Q: What does DFT-PBEsol give for the point defect Sn_Sb in Ga3PAsSb (space group P21, No. 4) (sublattice concentration 1/8) (remark: doubtful)?
A: The ΔE_sub is 0.59 eV.

Task: estimate the DFT-r2SCAN result for the point defect Co_Li in LiK2Sb (space group Cmcm, No. 63) (sublattice concentration 1/8).
Answer: ΔE_sub 1.55 eV

Q: What does r2SCAN+SOC give for the point defect Zr_Ti in MoTi2 (space group I4/mmm, No. 139) (sublattice concentration 1/18)?
A: The ΔE_sub is 0.18 eV.

Task: estimate the DFT-PBEsol result for the point defect S_Te in InAgTe2 (space group I-42d, No. 122) (sublattice concentration 1/16).
Answer: ΔE_sub -0.26 eV